{"formula": "AuPdSc2", "sg": "P4/mmm, No. 123", "xc": "PET-OMAD-S (machine-learned potential)", "E_form [eV per atom]": -0.9}
{"formula": "Mg2SrP2", "sg": "P-3m1, No. 164", "case": "+1.6% uniaxial strain along [0001]", "xc": "N12-SX", "average volume per atom [Å³/atom]": 23}
{"formula": "IrKS2", "sg": "R3m, No. 160", "xc": "DFT (PBEsol)", "average volume per atom [Å³/atom]": 20}
{"formula": "Ga2AlAg3O6", "sg": "C2/m, No. 12", "xc": "DFT (PBEsol)", "crystallographic density Dx [g/cm3]": 7.450, "mean nearest-neighbour distance [Å]": 2.091, "lattice constant a [Å]": 5.063, "b [Å]": 8.771, "lattice parameter c [Å]": 6.118, "interaxial angle β in the conventional cell [degrees]": 106.0}
{"formula": "SnGe4C", "sg": "I-4m2, No. 119", "case": "+1.5% biaxial strain in the (001) plane, other dimensions held", "xc": "MS2", "remark": "doubtful: the average over energy may be far from the value at the Fermi level itself, and can even change the other way", "N(E) within ~0.2 eV of EF [states/eV per atom]": 0.182}
{"formula": "3R-GaAgO2", "case": "-3% biaxial strain in the (0001) plane, other dimensions held", "xc": "r2SCAN meta-GGA", "mean nearest-neighbour distance [Å]": 1.993, "shortest Ga–neighbor distance in the first coordination shell [Å]": 1.964, "maximum distance from Ga to its first-shell neighbors [Å]": 1.964}
{"formula": "Y2CoPtB", "sg": "P4/mmm", "case": "+3% biaxial strain in the (110) plane", "xc": "r2SCAN meta-GGA", "lattice constant a [Å]": 5.034, "lattice parameter c [Å]": 3.760, "crystallographic density Dx [g/cm3]": 7.727, "mean nearest-neighbour distance [Å]": 2.387, "shortest Pt–neighbor distance in the first coordination shell [Å]": 3.142, "maximum distance from Pt to its first-shell neighbors [Å]": 3.142}
{"formula": "Sr4O3F2", "sg": "C2/m, No. 12", "xc": "r2SCAN meta-GGA", "lowest q = 0 optical phonon frequency ν_opt (minus sign if imaginary) [cm^-1]": 81.87, "orientation-averaged phonon thermal conductivity at 300 K [W m⁻¹ K⁻¹]": 4.606, "average lattice thermal conductivity of the isotopically pure crystal at 300 K [W m⁻¹ K⁻¹]": 4.614}
{"formula": "Cd2SrBa3S6", "sg": "Cm, No. 8", "xc": "r2SCAN meta-GGA", "remark": "doubtful", "harmonic mean of the directional hole effective masses [m_0]": 0.719}
{"formula": "V2Ti2N3", "sg": "C2/m, No. 12", "xc": "PBEsol+DMFT", "largest screened d-shell local moment in the paramagnetic phase [μ_B]": 0.259, "highest instantaneous on-site magnetic moment of the d electrons [μ_B]": 1.829, "quasiparticle mass enhancement": 1.321}
{"formula": "hexagonal TiB2", "xc": "r2SCAN meta-GGA", "total EPC strength λ": 0.118, "electron mean free path at 300 K [nm]": 37.12}
{"formula": "PdMgSrGe2", "sg": "F222, No. 22", "xc": "r²SCAN+rVV10", "average volume per atom [Å³/atom]": 21}